beta-Ga2O3 (space group C2/m), N on O's site, in its lowest form at each charge; HSE06 hybrid DFT (remark: not checked against measurements); lowest principal value of the elastic dipole (positive if it expands the crystal) (charge +1, Fermi level at the valence band top) -7.3 eV; middle principal value of the elastic dipole (positive if it expands the crystal) (charge +1, Fermi level at the valence band top) 5.5 eV; highest principal value of the elastic dipole (positive if it expands the crystal) (charge +1, Fermi level at the valence band top) 9.8 eV
non-crystalline InGaZnO4 formed by cooling at 270 kelvin per picosecond, O atom (bonded to 2 In and 2 Ga at 1.89 to 2.25 Å), defect-free, quenched sample 2; HSE06 on r2SCAN geometries (remark: such values missed their lab check; a learned potential made the glass); quadrupole coupling C_Q of ¹⁷O 2.93 MHz
gaseous HfCp2F2; PBE0-D3(BJ); dipole moment 3.16 D; HOMO energy -6.93 eV; calculated HOMO-LUMO gap 6.31 eV; zero-point energy 454.9 kJ/mol; standard entropy at 298 K 461 J/(mol K); harmonic wavenumber of the strongest infrared band 825 cm-1
ZrCl4 adsorbate on θ-TaN(0001) with 100% NH occupancy of the next N layer sites, coverage 1.12 per nm², intact; r2SCAN+rVV10 (remark: an idealized termination); shortest bond from adsorbate Zr to surface N 2.30 Å; shortest hydrogen bond (N-H···Cl, from the surface's H to the acceptor) 2.27 Å; largest change in Zr-Cl bond length on adsorption 0.169 Å
nickel–mercury neutral-atom pair in isolation, lowest electronic state found, classical scattering by the repulsive part of the potential, by centre-of-mass energy; scalar-relativistic CCSD(T) (remark: not checked against measurements; less sure, as one determinant describes the pair poorly); momentum-transfer cross section (at 100 eV) 4.63 Å²; momentum-transfer cross section (at 300 eV) 2.94 Å²
a-Si3N4 with 4.3 NH2/nm² and 4.3 NH/nm², tetrakis(ethylmethylamido)hafnium adsorbed on a full inhibitor layer of butanal (bound by butanal → C4H8O*; 0.9 per nm²), 1.16 nm² cell; transition-state theory on r2SCAN+rVV10 (remark: not checked against measurements; crowded by its periodic images; one patch of a glass that a learned potential made; the slab has a lower form; with estimated vibrations); Arrhenius activation energy of molecular desorption (250 °C) 1.19 eV; log10 of the prefactor of molecular desorption in s⁻¹ (250 °C) 20.4; log10 of the rate constant of molecular desorption in s⁻¹ (150 °C) 6.3; log10 of the rate constant of molecular desorption in s⁻¹ (250 °C) 9.0; log10 of the rate constant of molecular desorption in s⁻¹ (350 °C) 10.8
H3PO4-assisted hydrolysis of the Si–N bond in the SiCN cluster model Si(NH2)3-NHCH3 in aqueous solution, 3 further explicit waters, etchant at 1 mol/L, associative path; LC-ωPBE-D3(BJ)/SMD//B3LYP-D4 (remark: this method missed its lab check; probably overstates the barrier, as another protonated group would leave first; another path, with a much lower barrier, may be taken instead; ωB97M-V's Si-N barriers are far below those from measured etch rates); Gibbs energy barrier at 25 °C (largest rise from the reactants or any minimum reached first) 47.9 kJ/mol; log10 of the Eyring rate per bond in s⁻¹ (25 °C, 1 mol/L of etchant) 4.4
tetragonal P42/nmc ZrO2 with Pr substituting 6.25% of the cation sites and charge-compensating vacancies on 1.56% of the O sites, stress-free, one quasi-random Zr30Pr2O63 cell; r2SCAN+rVV10 (remark: not checked against measurements); mean optical permittivity 5.05
gaseous In(OiPr), name: isopropoxoindium; ωB97X-D3(BJ); In-O distance 2.019 Å
vacuum-separated Hf0.5Zr0.5O2 (101) slab containing 10 cation planes and constructed from the non-centrosymmetric orthorhombic structure (space group Pca2_1), polar axis c, Hf and Zr in alternate planes, bare; PBEsol on r2SCAN+rVV10 geometries (remark: not checked against measurements; includes the effect of the field from its faces' net charge); excess energy per surface area (mean of both faces, relative to the crystal) 1.889 J/m²; energy relative to the bulk monoclinic (P21/c) phase 489.1 meV per cation
C at the asymmetric 52.2° grain boundary (3 -4 0)/(2 -11 10) (Σ75) in CsCl-type NiAl, lowest arrangement found, 4.88 solute atoms per nm²; PBEsol + Landauer transport (remark: the same calculation in r2SCAN missed its lab check on pure metals' clean boundaries; the solute changed the boundary's structure; a lower structure may exist; may not be converged); specific resistance added to the clean boundary's 0.259 fΩ m²; specific resistance 0.948 fΩ m²; mean electron reflection probability (incident from the (3 -4 0) grain) 49.3 %; mean electron reflection probability (incident from the (2 -11 10) grain) 49.7 %; Landauer conductance per area 0.5222 ×10¹⁵ S/m²
monolayer of MoS2, then modified (added O: 0.7 per nm²), recoil ejection of SO from the surface, kick along the outward normal to the group SO as a whole, which has 3 S-Mo bonds to the surface and whose S lies 1.47 Å below the highest atom, 1.40 nm² cell at 0 K; PBEsol on r2SCAN geometries (remark: not checked against measurements); frozen-atom removal energy (to take neutral SO far away with every atom frozen) 4.15 eV
C5H5 adsorbed on Ni(111), 1.32 nm² cell; RPBE//rev-vdW-DF2 (remark: not checked against measurements; at best metastable in rev-vdW-DF2); mean formation energy per adsorbate (3.8 per nm², against CH4(g) and H2(g)) 7.05 eV
bare (111)-oriented rhodium surface, Ge atom (in GeH; bonded to H, and to 3 Rh of the surface) of reacted GeH4 (split into GeH (on Rh) and 3 × H (on Rh)), coverage 1.01 per nm²; PBEsol ΔSCF on r2SCAN+rVV10 geometries (remark: not checked against measurements; a 3p hole stands in for the 3d one; other products may be lower); core-level Ge 3d5/2 binding-energy shift (relative to Ge bonded to 4 H in gaseous GeH4, after adding the adsorbate-free surface's work function) -2.54 eV
clean Ge(001)-2×1, reaction SnH4(g) → SnH3* + H* (dissociative adsorption) at neighbouring atoms of two dimers in one row (bare Ge and bare Ge), 2.56 nm² cell; r2SCAN+rVV10 (remark: not checked against measurements); adsorption energy before reaction (negative if bound) -0.54 eV; reaction energy (from the separated reactants to the product) -1.69 eV
Ge-H bond cleavage in Ge(SiH3)2F-H (SiGe cluster model) by aqueous HF2⁻, 3 further explicit waters, etchant at 1 mol/L, an alternative to the lowest path found, associative path; LC-ωPBE-D3(BJ)/SMD//B3LYP-D4 (remark: this method missed its lab check; rough, as a constrained structure stands in for a saddle; ωB97M-V's barriers for Ge and SiGe are far above those from measured etch rates); Gibbs energy barrier at 25 °C (largest rise from the reactants or any minimum reached first) 125.9 kJ/mol
layered hexagonal (held flat) AlN with Sc on 41.7% of the cation sites, clamped to the wurtzite phase's (0001) plane at -2% biaxial strain, one quasi-random Al28Sc20N48 cell; HSE06 on r2SCAN+rVV10 geometries (remark: not checked against measurements); highest filled level relative to the wurtzite film's (aligned at the anions) 1.53 eV; lowest empty level relative to the wurtzite film's (aligned at the anions) -0.88 eV
B2 Co1 W2 (space group #71); r2SCAN meta-GGA (remark: not checked against measurements); ballistic conductance per area (across the (111) plane) 0.730 ×10¹⁵ S/m²; ballistic conductance per area (mean over all planes) 0.710 ×10¹⁵ S/m²
CF3C(O)CC(CF3)O* dissociation to CF2C(O)CC(CF3)O* + F* at the (111) surface of copper; r2SCAN+rVV10//rev-vdW-DF2 (remark: the same calculation in rev-vdW-DF2 missed its lab check); activation barrier from the adsorbed reactant 0.93 eV
gas-phase reaction Rh(acnac)3 + NH3 → Rh(NH2)(acnac)2 + Hacnac, acnac: 4-methylamino-3-penten-2-onato; ωB97M-V//PBE0-D3(BJ) (remark: not checked against measurements; the saddle lies below the separated products; the barrier from the reactants' complex may be much higher); activation enthalpy at 298 K (one step, from separated reactants) 55.5 kJ/mol; Gibbs energy of activation at 298 K and 1 bar (one step, from separated reactants) 99 kJ/mol; Gibbs energy of activation at 500 K and 1 bar (one step, from separated reactants) 130 kJ/mol; Gibbs energy of activation at 700 K and 1 bar (one step, from separated reactants) 162 kJ/mol
gaseous InMeF, name: fluoro(methyl)indium; ωB97X-D3(BJ); In-C distance 2.200 Å; In-F distance 1.982 Å; C-In-F angle 111 degrees
bare (110)-oriented tungsten surface, Ru atom (in C8H8O2Ru; bonded to 6 C, and to 2 W of the surface) of reacted tricarbonyl(1,3-cyclohexadiene)ruthenium (split into C8H8O2Ru (on W) and CO (on W)), coverage 0.88 per nm²; RPBE ΔSCF on r2SCAN+rVV10 geometries (remark: not checked against measurements; other products may be lower; less sure for a transition metal in a compound); core-level Ru 3d5/2 binding-energy shift (relative to Ru bonded to 7 C in gaseous Ru(chd)(CO)3, after adding the adsorbate-free surface's work function) -2.43 eV
bare Ru(0001), reaction C2H3O2* + H2O → AcOH + OH* at a full inhibitor layer of acetic acid (bound by AcOH → C2H3O2* + ½ H2; 7.6 per nm²), 1.57 nm² cell, gas at 10 Pa; transition-state theory on rev-vdW-DF2//r2SCAN+rVV10 (remark: r2SCAN+rVV10 missed its lab check on layers' densities and losses); log10 of the reverse rate constant in s⁻¹ (250 °C) 12.7; Arrhenius activation energy of desorption of the gaseous product (250 °C) 0.65 eV; log10 of the rate constant of desorption of the gaseous product in s⁻¹ (250 °C) 12.9; log10 of the reaction probability per collision (250 °C) -11.4
zinc-blende InSb (space group #216), phosphorus substituting for indium; r2SCAN+rVV10 with HSE06 band edges (remark: a charge may not be stable; a lower state may be missing; a further charge may be stable; this method missed its lab check); highest stable charge 2 e